| Crystal | Space group | Theory | Remark | Energy of formation [eV per atom] |
|---|---|---|---|---|
| monoclinic intermetallic Pt8PdAl2 | C2/m | PET-MAD-S 1.6 (machine-learned potential) | - | -0.50 |
| TaIrSi | Pnma | DFT-HSE06 | doubtful: it includes the strain energy of another functional's geometry | -1.00 |
| monoclinic intermetallic Ta5Cu | C2/m | DFT-HSE06 | doubtful: it includes the strain energy of another functional's geometry | 0.08 |
| monoclinic Na6H2ClF3 | Cm | DFT-PBEsol | - | -1.69 |